Within r²SCAN, BaGdO₃ (space group Imma) is found to have a mean Bader charge (Ba) of 1.58 e, a mean Bader charge (Gd) of 2.14 e and a mean Bader charge (O) of -1.24 e.
Within r²SCAN+rVV10, VPS4 (space group C2/m) is found to have a mean Bader charge (V) of 1.54 e, a mean Bader charge (P) of 1.48 e and a mean Bader charge (S) of -0.75 e.
Sc5NbC4 (space group C2/m) was studied in r²SCAN, where its mean Bader charge (Nb) equals 1.87 e and its mean Bader charge (C) equals -2.10 e.
Within r²SCAN, ZrTiO₄ (space group I4₁/a) is found to have a mean Bader charge (Zr) of 2.73 e, a mean Bader charge (Ti) of 2.31 e and a mean Bader charge (O) of -1.26 e.
Within r²SCAN, LaMnRuGe₂ (space group I4̄m2) is found to have a mean Bader charge (La) of 1.51 e, a mean Bader charge (Mn) of 0.52 e, a mean Bader charge (Ru) of -0.66 e and a mean Bader charge (Ge) of -0.68 e.
RbTlMoO₄ (space group P2₁/m) was studied in r²SCAN, where its mean Bader charge (Rb) equals 0.88 e, its mean Bader charge (Tl) equals 0.78 e, its mean Bader charge (Mo) equals 2.66 e and its mean Bader charge (O) equals -1.08 e.
Within r²SCAN+rVV10, Pb₂Br₃Cl (space group P3m1) is found to have a mean Bader charge (Pb) of 1.23 e, a mean Bader charge (Br) of -0.59 e and a mean Bader charge (Cl) of -0.67 e.
Within r²SCAN, Ba₁₂InSi₅ (space group Immm) is found to have a mean Bader charge (Ba) of 0.97 e, a mean Bader charge (In) of -2.08 e and a mean Bader charge (Si) of -1.73 e.
Ca2MgBi2 (space group Cmc21) was studied in r²SCAN+rVV10, where its mean Bader charge (Ca) equals 1.40 e, its mean Bader charge (Mg) equals 1.48 e and its mean Bader charge (Bi) equals -2.14 e.
Within r²SCAN, Au₈In₂Sn (space group Immm) is found to have a mean Bader charge (Au) of -0.32 e, a mean Bader charge (In) of 0.90 e and a mean Bader charge (Sn) of 0.79 e.
Y₈ZnIn₃ (space group P6₃mc) was studied in r²SCAN, where its mean Bader charge (Y) equals 1.22 e, its mean Bader charge (Zn) equals -2.46 e and its mean Bader charge (In) equals -2.45 e.
Within r²SCAN, Ca₄Ir₇As₆ (space group Im3̄m) is found to have a mean Bader charge (Ca) of 1.38 e, a mean Bader charge (Ir) of -0.58 e and a mean Bader charge (As) of -0.24 e.